First-principles data

rhombohedral indium(III) oxide, (0001) surface plane, 12.3 Å thin film / GGA-PBE / CBM depth below vacuum 5.07 eV [experimental value: In2O3 (Ia-3): electron affinity = 4.5 eV]
InBP<sub>2</sub> [R3m, no. 160], (11-20) surface plane, 3.6 Å thin film / GGA-PBEsol / CBM depth below vacuum 4.23 eV
pyrite-type ruthenium diselenide, (001) surface plane, 8.9 Å thin film / GGA-PBE / CBM depth below vacuum 4.25 eV
KAuS [Cmcm, no. 63], (100) surface plane, 6.3 Å thin film / WC / CBM depth below vacuum 2.48 eV
NaBiCl4 [C2/m], sheet, 2 layers / PBE+D3(BJ) / CBM depth below vacuum 4.75 eV
GaAlS<sub>3</sub> [C2/m, no. 12], (001) surface plane, 6.9 Å thin film / GGA-PBE / CBM depth below vacuum 4.77 eV
zirconium dioxide [P4<sub>2</sub>/nmc, no. 137], (101) surface plane, 5.9 Å thin film / HSE06@PBE / CBM depth below vacuum 2.10 eV [experimental value: ZrO2 (phase not stated): electron affinity = 2.5 eV]
MoW2S3Se3, sheet / GGA-PBEsol (remark: doubtful) / CBM depth below vacuum 4.20 eV